Simulation summary

InGaS2 (space group Cm)
functional: r2SCAN+rVV10
lowest optical vibration at Γ: 35 cm⁻¹
highest vibration at Γ, with the longitudinal shift: 339 cm⁻¹

NaTl3Th2Te6 (space group C2/m)
functional: r2SCAN+rVV10
lowest optical vibration at Γ: 35 cm⁻¹
highest vibration at Γ, with the longitudinal shift: 165 cm⁻¹

I-copper tungsten sulfide
functional: r2SCAN+rVV10
lowest optical vibration at Γ: 98 cm⁻¹
highest vibration at Γ, with the longitudinal shift: 462 cm⁻¹

LiScTe2 (space group P3m1)
functional: r2SCAN+rVV10
lowest optical vibration at Γ: 81 cm⁻¹
highest vibration at Γ, with the longitudinal shift: 391 cm⁻¹